Computed values

| crystal | case | theory | remark | result |
|---|---|---|---|---|
| gaseous CoMe(CO) | name: carbonyl(methyl)cobalt | binary-encounter-Bethe (BEB) theory on G0W0 levels//ωB97X-D3(BJ) | not checked against measurements | total EI cross section (10 eV) 0.252 Å²; total EI cross section (12 eV) 0.843 Å²; total EI cross section (15 eV) 1.97 Å²; total EI cross section (20 eV) 3.97 Å²; total EI cross section (30 eV) 7.07 Å²; total EI cross section (50 eV) 9.78 Å² |
| gaseous Ni(CO)3(PF3) | name: tricarbonyl(trifluorophosphine)nickel | binary-encounter-Bethe (BEB) theory on Hartree-Fock orbitals with an ωB97M-V threshold | not checked against measurements; its ionization threshold is unsure | total EI cross section (10 eV) 0.0828 Å²; total EI cross section (12 eV) 0.302 Å²; total EI cross section (15 eV) 0.759 Å²; total EI cross section (20 eV) 2.08 Å² |
| gaseous NbFCl2 | name: dichlorofluoroniobium | binary-encounter-Bethe (BEB) theory on G0W0 levels//ωB97X-D3(BJ) | not checked against measurements | total EI cross section (10 eV) 0.194 Å²; total EI cross section (12 eV) 0.503 Å²; total EI cross section (15 eV) 2.12 Å²; total EI cross section (20 eV) 5.11 Å²; total EI cross section (30 eV) 9.03 Å²; total EI cross section (50 eV) 12.1 Å² |
| gaseous InMe3(NMe3) | name: trimethyl(trimethylamine)indium | binary-encounter-Bethe (BEB) theory on G0W0 levels//ωB97X-D3(BJ) | not checked against measurements | total EI cross section (10 eV) 0.546 Å²; total EI cross section (12 eV) 1.52 Å²; total EI cross section (15 eV) 4.16 Å²; total EI cross section (20 eV) 9.90 Å²; total EI cross section (30 eV) 18.3 Å²; total EI cross section (50 eV) 25.2 Å² |
| gaseous SiCl(SH) | name: chloro(sulfanyl)silicon | binary-encounter-Bethe (BEB) theory on G0W0 levels//ωB97X-D3(BJ) | not checked against measurements | total EI cross section (10 eV) 0.0882 Å²; total EI cross section (12 eV) 0.711 Å²; total EI cross section (15 eV) 2.41 Å²; total EI cross section (20 eV) 5.30 Å²; total EI cross section (30 eV) 8.83 Å²; total EI cross section (50 eV) 11.1 Å² |
| gaseous MoCl5(NiPr2) | name: pentachloro(diisopropylamido)molybdenum | binary-encounter-Bethe (BEB) theory on G0W0 levels//ωB97X-D3(BJ) | not checked against measurements; spin-contaminated | total EI cross section (10 eV) 0.0673 Å²; total EI cross section (12 eV) 1.34 Å²; total EI cross section (15 eV) 6.19 Å²; total EI cross section (20 eV) 16.2 Å²; total EI cross section (30 eV) 29.8 Å²; total EI cross section (50 eV) 40.4 Å² |
| gaseous Ti(OMe)3(SMe) | name: (methanethiolato)trimethoxotitanium | binary-encounter-Bethe (BEB) theory on G0W0 levels//ωB97X-D3(BJ) | not checked against measurements | total EI cross section (10 eV) 0.425 Å²; total EI cross section (12 eV) 1.65 Å²; total EI cross section (15 eV) 4.29 Å²; total EI cross section (20 eV) 9.88 Å²; total EI cross section (30 eV) 17.9 Å²; total EI cross section (50 eV) 24.4 Å² |
| gaseous Co(OMe)2 | name: dimethoxocobalt | binary-encounter-Bethe (BEB) theory on G0W0 levels//ωB97X-D3(BJ) | not checked against measurements | total EI cross section (10 eV) 0.0396 Å²; total EI cross section (12 eV) 0.626 Å²; total EI cross section (15 eV) 1.77 Å²; total EI cross section (20 eV) 4.43 Å²; total EI cross section (30 eV) 8.39 Å²; total EI cross section (50 eV) 12.1 Å² |
| gaseous MnMe(CO)3 | name: tricarbonyl(methyl)manganese | binary-encounter-Bethe (BEB) theory on G0W0 levels//ωB97X-D3(BJ) | not checked against measurements; a ground state's spin is unsure | total EI cross section (10 eV) 0.340 Å²; total EI cross section (12 eV) 0.957 Å²; total EI cross section (15 eV) 1.98 Å²; total EI cross section (20 eV) 4.95 Å²; total EI cross section (30 eV) 10.0 Å²; total EI cross section (50 eV) 14.6 Å² |
| gaseous Hf(vinyl)(OMe)3 | name: trimethoxo(vinyl)hafnium | binary-encounter-Bethe (BEB) theory on G0W0 levels//ωB97X-D3(BJ) | not checked against measurements | total EI cross section (10 eV) 0.138 Å²; total EI cross section (12 eV) 1.34 Å²; total EI cross section (15 eV) 3.77 Å²; total EI cross section (20 eV) 9.10 Å²; total EI cross section (30 eV) 16.7 Å²; total EI cross section (50 eV) 23.2 Å² |
| gaseous PH(OH) | name: hydrido(hydroxo)phosphorus | binary-encounter-Bethe (BEB) theory on G0W0 levels//ωB97X-D3(BJ) | not checked against measurements | total EI cross section (10 eV) 0.160 Å²; total EI cross section (12 eV) 0.494 Å²; total EI cross section (15 eV) 1.17 Å²; total EI cross section (20 eV) 2.46 Å²; total EI cross section (30 eV) 4.31 Å²; total EI cross section (50 eV) 5.74 Å² |
| gaseous B(SH)3 | name: tris(sulfanyl)borane | binary-encounter-Bethe (BEB) theory on G0W0 levels//ωB97X-D3(BJ) | not checked against measurements | total EI cross section (10 eV) 0.0192 Å²; total EI cross section (12 eV) 0.739 Å²; total EI cross section (15 eV) 2.89 Å²; total EI cross section (20 eV) 6.47 Å²; total EI cross section (30 eV) 11.0 Å²; total EI cross section (50 eV) 14.1 Å² |